{"formula": "CH3C adlayer on the Al/Co-terminated CoAl(110) surface", "case": "0.91 nm² cell", "xc": "RPBE//rev-vdW-DF2", "remark": "not checked against measurements; a forced packing, past saturation; may include the slab's own magnetism", "mean formation energy per adsorbate (9.9 per nm², against CH4(g) and H2(g)) [eV]": 3.00}
{"formula": "layered hexagonal (held flat) Al0.75Sc0.25N with Ti on 12.5% of the cation sites and compensating vacancies on 4.17% of the cation sites", "case": "stress-free, one quasi-random Al28Sc12Ti6N48 cell", "xc": "r²SCAN+rVV10", "mean Bader charge of Al [e]": 2.51, "mean Bader charge of Ti [e]": 2.06, "mean Bader charge of Sc [e]": 1.88, "mean Bader charge of N [e]": -2.19}
{"formula": "the reaction BN* → B* + N* on Si-terminated IrSi(011) (axes b < a < c)", "xc": "harmonic transition-state theory on rev-vdW-DF2", "remark": "this method missed its lab check on barriers", "log10 of the forward rate constant in s⁻¹ (200 °C)": -15.7, "log10 of the forward rate constant in s⁻¹ (300 °C)": -10.7, "log10 of the forward rate constant in s⁻¹ (400 °C)": -7.2, "log10 of the backward rate constant in s⁻¹ (300 °C, per site at unit coverages)": 8.6}
{"formula": "gas-phase reaction cyclo[CH(SiI3)CHCHCHCH] → Cp + SiI3", "xc": "a collision-limit estimate on ωB97M(2)//PBE0-D3(BJ) with Lindemann falloff", "remark": "not checked against measurements", "log10 of an upper bound on the rate constant in s⁻¹ (300 °C, in 100 Pa of N2)": -6.6}
{"formula": "monoclinic HfO2(001) with a bridging hydroxyl coverage of 7.6 OH/nm²", "case": "reaction O-H* + (O)2HfCl2* → (O)3HfCl* + HCl (later ligand exchange; following O-H* + HfCl4 → O-HfCl3* + HCl and then O-H* + O-HfCl3* → (O)2HfCl2* + HCl; the grafted Hf is bonded to three O of the surface; one surface proton has also moved), 1.06 nm² cell", "xc": "ωB97M-V//r²SCAN+rVV10", "remark": "not checked against measurements; may be largely strain", "reaction energy (to the separated products) [eV]": 1.92, "reaction energy (to the adsorbed products, before desorption) [eV]": 1.60, "desorption energy of the gaseous product [eV]": 0.32}
{"formula": "the reaction Ta(Cp)* + H* → Ta* + CpH* on Si-terminated TaSi2(10-12)", "xc": "harmonic transition-state theory on rev-vdW-DF2", "remark": "this method missed its lab check on barriers; the saddle is only one stage's, and another may be higher; DFT didn't follow the whole path", "log10 of the forward rate constant in s⁻¹ (200 °C, per site at unit coverages)": -29.9, "log10 of the forward rate constant in s⁻¹ (300 °C, per site at unit coverages)": -22.6, "log10 of the forward rate constant in s⁻¹ (400 °C, per site at unit coverages)": -17.4, "log10 of the backward rate constant in s⁻¹ (300 °C, per site at unit coverages)": 0.3}
{"formula": "amorphous InGaZnO4 with 6.9 OH per nm²", "case": "N atom (bonded to 2 H and N; accepting an H bond from O) of intact adsorbed N2H4, coverage 0.86 per nm²", "xc": "PBEsol ΔSCF on r²SCAN+rVV10 geometries", "remark": "its lab check passed, but had no case like this; one small patch, and a learned potential made the glass; the surface is metastable, as it has a lower form", "core-level N 1s binding energy (from the vacuum level of the adsorbate-free surface, calibrated to one measured line) [eV]": 404.73}
{"formula": "K2SnBi", "sg": "No. 57", "case": "r2SCAN structure, axes c < a < b", "xc": "LAK + Boltzmann transport with a constant mean free path", "remark": "the same calculation in r2SCAN missed its lab check; without dispersion, so weakly bound layers or chains may lie too far apart; a component's sign depends on the scattering that is assumed; so anisotropic that a polycrystal's value can lie far from the mean", "ordinary weak-field Hall coefficient at 295 K (negative if electron-like) (field along a) [×10⁻¹⁰ m³/C]": -38.6, "ordinary weak-field Hall coefficient at 295 K (negative if electron-like) (field along b) [×10⁻¹⁰ m³/C]": -36.8, "ordinary weak-field Hall coefficient at 295 K (negative if electron-like) (field along c) [×10⁻¹⁰ m³/C]": -353, "ordinary weak-field Hall coefficient at 295 K (negative if electron-like) (averaged over directions) [×10⁻¹⁰ m³/C]": -143}
{"formula": "Si-terminated fluorite NiSi2(111) with a flat, clean surface", "case": "cut with its top layer 0.78 Å above the next (Ni) layer, primitive surface cell", "xc": "r²SCAN", "relaxation of the top interlayer spacing (negative if it contracts) [%]": -8.2}
{"formula": "brookite TiO2(001) (Pbca, free-standing slab, 6 cation layers)", "case": "indexed on a 9.2 × 5.4 × 5.1 Å cell, with 1 NH3 taken up on each face per 50 Å² cell", "xc": "one-shot HSE06 on r²SCAN+rVV10 orbitals and geometries", "remark": "not checked against measurements; these methods wrongly put other TiO2 phases below rutile", "energy relative to the bulk rutile (P42/mnm) phase and free NH3 at 0 K [meV per cation]": 150.4, "energy of the crystal that it was cut from relative to the bulk rutile (P42/mnm) phase [meV per cation]": -42.7}
{"formula": "amorphous-phase Ga2O3", "case": "O atom (bonded to 3 Ga; 2.74 Å from the defect) at an O vacancy holding one H (charge +1; as H on metal; the missing O was bonded to 3 Ga; nearest metals Ga at 1.7 Å, Ga at 1.8 Å, Ga at 2.4 Å, Ga at 3.0 Å and Ga at 3.1 Å)", "xc": "HSE06 on r²SCAN geometries", "remark": "such values missed their lab check; a learned potential made the glass; includes a lasting rearrangement of the glass", "quadrupole coupling C_Q of ¹⁷O [MHz]": 6.08}
{"formula": "gas-phase ion-pair formation e⁻ + AlMe(SMe) → Al(SMe)⁺ + CH3⁻ + e⁻", "xc": "ωB97M-V//ωB97X-D3(BJ)", "remark": "not checked against measurements", "thermochemical threshold energy at 0 K [eV]": 9.79}
{"formula": "H2S adsorbed on bare α-MoO3(010)", "case": "coverage 0.77 per nm², intact", "xc": "r²SCAN+rVV10", "remark": "not checked against measurements", "adsorption energy (negative if bound) [eV]": -0.24}
{"formula": "cobalt (Co)", "sg": "No. 194", "case": "decohesion at a (0001) layer of aluminum atoms substituting for cobalt, 4.78 Al per nm² or 1 per 4 primitive cells of the plane, neutral cell, cut between atomic planes 1.98 Å apart", "xc": "RPBE on rescaled PBEsol geometries", "remark": "not checked against measurements", "change in the rigid work of separation per Al atom (from the pure crystal's) [eV]": -0.39, "peak traction (in rigid separation, estimated at PBEsol's peak opening) [GPa]": 27.3, "relative change in the peak traction (from the pure crystal's, estimated at PBEsol's peak opening) [%]": -5.6}
{"formula": "gaseous AuMe3(OH2)", "xc": "PBE0-D3(BJ)", "shortest Au-C distance (centre to ligand) [Å]": 2.007, "longest Au-C distance (centre to ligand) [Å]": 2.097, "Au-O distance (centre to ligand) [Å]": 2.240, "intrinsic atomic orbital charge on the central Au [e]": 0.96, "Bader charge on the central Au [e]": 0.50}
{"formula": "beta-silicon nitride", "case": "carbon in an interstitial position, charge -1, spin 1/2, about Cs symmetry, nucleus: Si with 3 N at 1.72 to 1.74 Å and 1 C at 1.85 Å, 2.52 Å from the atom with the most spin, mean of 2 alike", "xc": "HSE06", "remark": "the isotropic part lacks core polarization", "isotropic ²⁹Si hyperfine coupling a [MHz]": -98.3, "axial ²⁹Si hyperfine coupling b (A∥ = a + 2b) [MHz]": -4.98}
{"formula": "a-GaZnO (Ga:Zn = 1:5)", "case": "Zn atom (bonded to 3 O; to 4 O without the defect; 1.71 Å from the defect) at an O vacancy (charge 0; the missing O was bonded to 4 Zn; nearest metals Zn at 1.5 Å, Zn at 1.7 Å, Zn at 2.0 Å, Zn at 2.1 Å and Zn at 2.8 Å)", "xc": "r²SCAN", "remark": "not checked against measurements; a learned potential made the glass; with the core hole its sign may differ", "initial-state Zn 1s binding-energy shift (relative to its element's mean in the defect-free film) [eV]": 0.95, "initial-state Zn 1s binding-energy shift (relative to the same atom without the defect) [eV]": 0.68}
{"formula": "Al(CH3)3Cl(a) → Al(CH3)2Cl(a) + CH3(a), NiAl(110), Al/Ni termination", "xc": "RPBE//rev-vdW-DF2", "remark": "this method puts whole depositions too far uphill", "reaction energy (each species adsorbed separately) [eV]": -0.22}
{"formula": "Cl at the Σ13 (510)[001] symmetric tilt grain boundary in fcc Cu", "case": "most stable site, one solute atom per 0.98 nm²", "xc": "r²SCAN", "shortest Cl-Cu distance from the solute [Å]": 2.25, "Bader charge of the Cl solute [e]": -0.61, "Voronoi volume of the Cl solute [Å³]": 14.6}
{"formula": "a-Al2O3 slab with 7.2 surface OH per nm²", "case": "reaction BuNH2* → BuNH2 at a full inhibitor layer of butylamine (bound by BuNH2 + OH* → C4H10N* + H2O; 3.6 per nm²), 1.11 nm² cell", "xc": "optB88-vdW//r²SCAN+rVV10", "remark": "r2SCAN+rVV10 missed its lab check on layers' densities and losses; one patch of a glass that a learned potential made; other bonds change too; the slab has a lower form", "reaction energy (to the separated products) [eV]": 1.17}
{"formula": "w-AlN:(Zn,O) with Zn substituting 8.33% of cations and O substituting 8.33% of anions", "case": "stress-free, one quasi-random Al44Zn4N44O4 cell", "xc": "r²SCAN+rVV10", "effective coordination number of Al": 4.0, "mean bond length of Al [Å]": 1.883, "effective coordination number of Zn": 3.7, "mean bond length of Zn [Å]": 2.003, "effective coordination number of N": 4.0, "mean bond length of N [Å]": 1.888}
{"formula": "chain-C6(ad) → 2 CCC(ad) on molybdenum (321)", "case": "chain-C6: a chain of bare carbon atoms", "xc": "harmonic transition-state theory on RPBE//rev-vdW-DF2", "log10 of the forward rate constant in s⁻¹ (200 °C)": 3.5, "log10 of the forward rate constant in s⁻¹ (300 °C)": 5.3, "log10 of the forward rate constant in s⁻¹ (400 °C)": 6.5, "log10 of the backward rate constant in s⁻¹ (300 °C, per site at unit coverages)": 1.7}
{"formula": "hydroxylated α-cristobalite SiO2(101) with 4.9 single silanols per nm²", "case": "reaction O-H* + Hf(MeCp)2Me(OMe) → O-Hf(MeCp)2(OMe)* + CH4 (first ligand exchange), 1.63 nm² cell", "xc": "r²SCAN+rVV10", "remark": "not checked against measurements", "adsorption energy before reaction (negative if bound) [eV]": -1.20, "reaction energy (from the separated reactants to the separated products) [eV]": -2.55, "reaction energy (from the separated reactants to the separated products, at the best site found) [eV]": -2.66, "reaction energy (from the separated reactants to the adsorbed products, before desorption) [eV]": -2.59, "desorption energy of the gaseous product [eV]": 0.04}
{"formula": "Re7B3", "sg": "No. 186", "case": "r2SCAN structure", "xc": "r²SCAN", "mean Fermi velocity [×10⁵ m/s]": 3.22}